DFT results

When tetragonal (P42/nmc) Hf0.5Zr0.5O2 with Sr on 3.12% of the cation sites and compensating vacancies on 1.56% of the O sites (clamped to the polar phase's (001) plane at 0% biaxial strain, in its own lowest orientation, one quasi-random Zr16Hf15SrO63 cell) is calculated with r²SCAN (remark: the same calculation in r2SCAN+rVV10 missed its lab check; the tetragonal cell is distorted, and is tetragonal only on average), the energy relative to the polar orthorhombic Pca2_1 film is 39.5 meV per formula unit.
When Zn-substituted m-phase Hf₀.₅Zr₀.₅O₂ (P21/c) with a Zn cation fraction of 3.12% and a compensating O-vacancy fraction of 1.56% (clamped to the polar phase's (111) plane at -2% biaxial strain, in its own lowest orientation, one quasi-random Zr16Hf15ZnO63 cell) is calculated with GGA-PBEsol (remark: not checked against measurements; the monoclinic phase is strongly distorted), the energy relative to the polar orthorhombic Pca2_1 film is 1.5 meV per formula unit.
We ran LDA on baddeleyite-type (P21/c) HfO₂ with 1.56% of O sites left empty and no charge compensation of the vacancies (clamped to the polar phase's (001) plane at 0% biaxial strain, in its own lowest orientation, Hf32O63 cell) (remark: not checked against measurements) and found that its energy relative to the polar orthorhombic Pca2_1 film is -39.4 meV per formula unit.
When polar o-ZrO₂ with 12.5% of the cations replaced by La and 3.12% of the O sites left vacant as compensation (clamped to the polar phase's (111) plane at 0% biaxial strain, in its own lowest orientation, one quasi-random Zr28La4O62 cell) is calculated with HSE06 on r2SCAN+rVV10 geometries (remark: not checked against measurements; the polar phase is strongly distorted; the best-oriented polar phase is strongly distorted), the energy relative to the polar orthorhombic Pca2_1 film is 0.0 meV per formula unit.
We ran LDA on monoclinic (P21/c) HfO2 with Sn on 6.25% of the cation sites (clamped to the polar phase's (001) plane at +2% biaxial strain, in its own lowest orientation, one quasi-random Hf30Sn2O64 cell) (remark: not checked against measurements) and found that its energy relative to the polar orthorhombic Pca2_1 film is -76.6 meV per formula unit.
We ran GGA-PBEsol on Gd-substituted m-phase HfO₂ (P21/c) with a Gd cation fraction of 12.5% and a compensating O-vacancy fraction of 3.12% (clamped to the polar phase's (001) plane at 0% biaxial strain, in its own lowest orientation, one quasi-random Hf28Gd4O62 cell) (remark: not checked against measurements) and found that its energy relative to the polar orthorhombic Pca2_1 film is -22.9 meV per formula unit.
When antipolar orthorhombic (Pbca) HfO2 with La on 6.25% of the cation sites and Nb on 6.25% of the cation sites (clamped to the polar phase's (001) plane at +2% biaxial strain, in its own lowest orientation, one quasi-random Hf28La2Nb2O64 cell) is calculated with HSE06 on r2SCAN+rVV10 geometries (remark: not checked against measurements), the energy relative to the polar orthorhombic Pca2_1 film is -5.0 meV per formula unit.
When charge-compensated Gd-doped HfO₂, space group Pbcn (No. 60), 6.25% cation-site doping, 1.56% of O sites vacant (clamped to the polar phase's (001) plane at -3% biaxial strain, in its own lowest orientation, one quasi-random Hf30Gd2O63 cell) is calculated with r2SCAN+rVV10 (remark: not checked against measurements), the energy relative to the polar orthorhombic Pca2_1 film is 23.7 meV per formula unit.
We ran LDA on Al,Ta co-doped antipolar orthorhombic Pbca Hf₀.₅Zr₀.₅O₂ with 6.25% Al and 6.25% Ta on the cation sites (clamped to the polar phase's (001) plane at -2% biaxial strain, in its own lowest orientation, one quasi-random Hf14Zr14Al2Ta2O64 cell) (remark: not checked against measurements) and found that its energy relative to the polar orthorhombic Pca2_1 film is -20.4 meV per formula unit.
We ran HSE06 on r2SCAN+rVV10 geometries on polar orthorhombic (Pca21) ZrO2 with N on 3.12% of the anion sites and compensating vacancies on 1.56% of the O sites (clamped to the polar phase's (001) plane at -2% biaxial strain, in its own lowest orientation, Zr32O61N2 cell) (remark: not checked against measurements) and found that its energy relative to the polar orthorhombic Pca2_1 film is -22.6 meV per formula unit.
When antipolar orthorhombic (Pbca) Hf0.5Zr0.5O2 with Sr on 6.25% of the cation sites and compensating vacancies on 3.12% of the O sites (clamped to the polar phase's (001) plane at +2% biaxial strain, in its own lowest orientation, one quasi-random Hf15Zr15Sr2O62 cell) is calculated with LDA (remark: not checked against measurements), the energy relative to the polar orthorhombic Pca2_1 film is -38.1 meV per formula unit.
We ran HSE06 on r2SCAN+rVV10 geometries on tin-doped Hf₀.₅Zr₀.₅O₂, orthorhombic, space group Pbcn (No. 60), 6.25% cation-site doping (clamped to the polar phase's (001) plane at -2% biaxial strain, in its own lowest orientation, one quasi-random Hf15Zr15Sn2O64 cell) (remark: not checked against measurements) and found that its energy relative to the polar orthorhombic Pca2_1 film is -44.5 meV per formula unit.
When titanium-doped Hf₀.₅Zr₀.₅O₂ in the polar Pca2_1 phase, Ti on 12.5% of cation sites (clamped to the polar phase's (111) plane at +2% biaxial strain, in its own lowest orientation, one quasi-random Hf14Zr14Ti4O64 cell) is calculated with LDA (remark: not checked against measurements), the energy relative to the polar orthorhombic Pca2_1 film is 0.0 meV per formula unit.
We ran HSE06 on r2SCAN+rVV10 geometries on polar orthorhombic (Pca21) Hf0.5Zr0.5O2 with Ba on 3.12% of the cation sites and compensating vacancies on 1.56% of the O sites (clamped to the polar phase's (111) plane at -1% biaxial strain, in its own lowest orientation, one quasi-random Zr16Hf15BaO63 cell) (remark: not checked against measurements) and found that its energy relative to the polar orthorhombic Pca2_1 film is 0.0 meV per formula unit.
When polar orthorhombic (Pca21) HfO2 with Sc on 12.5% of the cation sites and compensating vacancies on 3.12% of the O sites (clamped to the polar phase's (001) plane at +2% biaxial strain, in its own lowest orientation, one quasi-random Hf28Sc4O62 cell) is calculated with LDA (remark: not checked against measurements), the energy relative to the polar orthorhombic Pca2_1 film is -10.9 meV per formula unit.
When polar o-ZrO₂ with 12.5% of the cations replaced by Ga and 3.12% of the O sites left vacant as compensation (clamped to the polar phase's (111) plane at +2% biaxial strain, in its own lowest orientation, one quasi-random Zr28Ga4O62 cell) is calculated with GGA-PBEsol (remark: not checked against measurements; the polar phase is strongly distorted; the best-oriented polar phase is strongly distorted), the energy relative to the polar orthorhombic Pca2_1 film is -1.4 meV per formula unit.
We ran LDA on monoclinic ZrO₂, space group P21/c, with Sn substituted on 6.25% of the cation sublattice (clamped to the polar phase's (111) plane at 0% biaxial strain, in its own lowest orientation, one quasi-random Zr30Sn2O64 cell) (remark: not checked against measurements; the monoclinic phase is strongly distorted) and found that its energy relative to the polar orthorhombic Pca2_1 film is 45.3 meV per formula unit.
When charge-compensated Ba-doped HfO₂, space group Pbcn (No. 60), 6.25% cation-site doping, 3.12% of O sites vacant (clamped to the polar phase's (111) plane at +2% biaxial strain, in its own lowest orientation, one quasi-random Hf30Ba2O62 cell) is calculated with r²SCAN (remark: not checked against measurements), the energy relative to the polar orthorhombic Pca2_1 film is 31.0 meV per formula unit.
When Hf₀.₅Zr₀.₅O₂ in the tetragonal P42/nmc structure with Be replacing 3.12% of the cations, charge-balanced by vacancies on 1.56% of the O sites (clamped to the polar phase's (111) plane at +2% biaxial strain, in its own lowest orientation, one quasi-random Zr16Hf15BeO63 cell) is calculated with r2SCAN+rVV10 (remark: this method missed its lab check; the tetragonal cell is distorted, and is tetragonal only on average), the energy relative to the polar orthorhombic Pca2_1 film is -4.5 meV per formula unit.
We ran GGA-PBEsol on Ti-doped t-HfO₂ (P42/nmc, 12.5% Ti on cation sites) (clamped to the polar phase's (001) plane at 0% biaxial strain, in its own lowest orientation, one quasi-random Hf28Ti4O64 cell) (remark: the same calculation in r2SCAN+rVV10 missed its lab check; the tetragonal cell is distorted, and is tetragonal only on average) and found that its energy relative to the polar orthorhombic Pca2_1 film is 37.0 meV per formula unit.
We ran r²SCAN on La-substituted m-phase ZrO₂ (P21/c) with a La cation fraction of 6.25% and a compensating O-vacancy fraction of 1.56% (clamped to the polar phase's (001) plane at -1% biaxial strain, in its own lowest orientation, one quasi-random Zr30La2O63 cell) (remark: not checked against measurements) and found that its energy relative to the polar orthorhombic Pca2_1 film is -15.8 meV per formula unit.
We ran GGA-PBEsol on HfO₂ in the tetragonal P42/nmc structure with Be replacing 3.12% of the cations, charge-balanced by vacancies on 1.56% of the O sites (clamped to the polar phase's (001) plane at -2% biaxial strain, in its own lowest orientation, one quasi-random Hf31BeO63 cell) (remark: the same calculation in r2SCAN+rVV10 missed its lab check; the tetragonal cell is distorted, and is tetragonal only on average) and found that its energy relative to the polar orthorhombic Pca2_1 film is 15.6 meV per formula unit.
We ran LDA on O-deficient orthorhombic Pca2_1 Hf₀.₅Zr₀.₅O₂ with uncompensated vacancies on 1.56% of the O sites (clamped to the polar phase's (001) plane at +2% biaxial strain, in its own lowest orientation, one quasi-random Hf16Zr16O63 cell) (remark: not checked against measurements) and found that its energy relative to the polar orthorhombic Pca2_1 film is -7.5 meV per formula unit.
When Zn-substituted m-phase ZrO₂ (P21/c) with a Zn cation fraction of 3.12% and a compensating O-vacancy fraction of 1.56% (clamped to the polar phase's (001) plane at -2% biaxial strain, in its own lowest orientation, one quasi-random Zr31ZnO63 cell) is calculated with HSE06 on r2SCAN+rVV10 geometries (remark: not checked against measurements), the energy relative to the polar orthorhombic Pca2_1 film is -48.0 meV per formula unit.
When Hf₀.₅Zr₀.₅O₂ in the tetragonal P42/nmc structure with Gd replacing 12.5% of the cations, charge-balanced by vacancies on 3.12% of the O sites (clamped to the polar phase's (111) plane at -2% biaxial strain, in its own lowest orientation, one quasi-random Hf14Zr14Gd4O62 cell) is calculated with GGA-PBEsol (remark: the same calculation in r2SCAN+rVV10 missed its lab check; the tetragonal cell is distorted, and is tetragonal only on average; nearer to cubic than to tetragonal), the energy relative to the polar orthorhombic Pca2_1 film is -36.0 meV per formula unit.
We ran GGA-PBEsol on antipolar orthorhombic (Pbca) Hf0.5Zr0.5O2 (clamped to the polar phase's (011) plane at +3% biaxial strain, in its own lowest orientation, one quasi-random Hf16Zr16O64 cell) (remark: not checked against measurements) and found that its energy relative to the polar orthorhombic Pca2_1 film is 4.9 meV per formula unit.
When polar o-Hf₀.₅Zr₀.₅O₂ with 6.25% of the cations replaced by Al and 1.56% of the O sites left vacant as compensation (clamped to the polar phase's (001) plane at +1% biaxial strain, in its own lowest orientation, one quasi-random Hf15Zr15Al2O63 cell) is calculated with HSE06 on r2SCAN+rVV10 geometries (remark: not checked against measurements), the energy relative to the polar orthorhombic Pca2_1 film is -4.1 meV per formula unit.
When ZrO₂ with the monoclinic P21/c structure and dual cation substitution by Y (6.25%) and Nb (6.25%) (clamped to the polar phase's (001) plane at +2% biaxial strain, in its own lowest orientation, one quasi-random Zr28Y2Nb2O64 cell) is calculated with r²SCAN (remark: not checked against measurements), the energy relative to the polar orthorhombic Pca2_1 film is -72.3 meV per formula unit.
We ran LDA on Gd-substituted m-phase Hf₀.₅Zr₀.₅O₂ (P21/c) with a Gd cation fraction of 6.25% and a compensating O-vacancy fraction of 1.56% (clamped to the polar phase's (001) plane at +2% biaxial strain, in its own lowest orientation, one quasi-random Hf15Zr15Gd2O63 cell) (remark: not checked against measurements) and found that its energy relative to the polar orthorhombic Pca2_1 film is -62.3 meV per formula unit.
When HfO₂ in the tetragonal P42/nmc structure with Y replacing 6.25% of the cations, charge-balanced by vacancies on 1.56% of the O sites (clamped to the polar phase's (111) plane at -3% biaxial strain, in its own lowest orientation, one quasi-random Hf30Y2O63 cell) is calculated with HSE06 on r2SCAN+rVV10 geometries (remark: the same calculation in r2SCAN+rVV10 missed its lab check; the tetragonal cell is distorted, and is tetragonal only on average), the energy relative to the polar orthorhombic Pca2_1 film is -49.1 meV per formula unit.
When polar orthorhombic (Pca21) ZrO2 with uncompensated vacancies on 3.12% of the O sites (clamped to the polar phase's (001) plane at 0% biaxial strain, in its own lowest orientation, Zr32O62 cell) is calculated with r2SCAN+rVV10 (remark: not checked against measurements), the energy relative to the polar orthorhombic Pca2_1 film is 0.0 meV per formula unit.
We ran r2SCAN+rVV10 on polar o-ZrO₂ with 6.25% of the cations replaced by Lu and 1.56% of the O sites left vacant as compensation (clamped to the polar phase's (001) plane at -2% biaxial strain, in its own lowest orientation, one quasi-random Zr30Lu2O63 cell) (remark: not checked against measurements) and found that its energy relative to the polar orthorhombic Pca2_1 film is -24.8 meV per formula unit.